DFT results

| Formula | Symmetry | Theory | ⟨ωp⟩ [eV] |
|---|---|---|---|
| ThNi | Cmcm | r2SCAN, from the Fermi surface | 4.19 |
| Ru₂VSc | #225 | r2SCAN, from the Fermi surface | 3.17 |
| Ir₂Ru₅V | #38 | r2SCAN, from the Fermi surface | 5.30 |
| Co4Ni4PtAl | Cmmm | r2SCAN, from the Fermi surface | 4.53 |
| MoSi | #129 | r2SCAN, from the Fermi surface | 3.82 |
| Re3MnIr4 | Pmma | r2SCAN, from the Fermi surface | 3.86 |
| AlGaHf₂ | #123 | r2SCAN, from the Fermi surface | 5.77 |
| AlNi₆Ta₄Zr₂ | #166 | r2SCAN, from the Fermi surface | 2.81 |